Calculated properties

With PET-MAD-S 1.6 (machine-learned potential), we obtain for AgGaTe$_{2}$ [I$\bar{4}$2d, #122] a formation enthalpy of -0.35 eV atom⁻¹. Experiment gives it a formation enthalpy of -119.6 kJ/mol, or -0.3099 eV/atom (298 K, EMF).
Calculations on MnFe$_{2}$Pd [I4/mmm, #139] with PBEsol (remark: not the ground state) yield a formation enthalpy of 0.17 eV atom⁻¹.